Simulation summary

With rev-vdW-DF2, we obtain for the reaction Ru(dmbd)(CO)3* → Ru(dmbd)(CO)2* + CO* on Al-terminated RuAl(100) precovered with 4.3 C2H5 per nm² (1.61 nm² cell, dmbd: 2,3-dimethylbutadiene) (remark: the saddle has no imaginary mode on a rigid slab) a Ru-C distance in the transition state (breaking bond) of 3.03 Å, a net Bader charge on the adsorbate in the transition state of -2.43 e and a zero-point correction to the forward barrier of -0.05 eV.
With rev-vdW-DF2, we obtain for the reaction Ru(tmm)(CO)3* → Ru(CO)3* + tmm* on Ru(10-15) precovered with 11.8 H per nm² (1.69 nm² cell, tmm: trimethylenemethane) a Ru-C distance in the transition state (breaking bond) of 2.40 Å, a magnitude of the transition state's imaginary frequency (rigid slab) of 140 cm-1, a net Bader charge on the adsorbate in the transition state of -1.20 e and a zero-point correction to the forward barrier of -0.07 eV.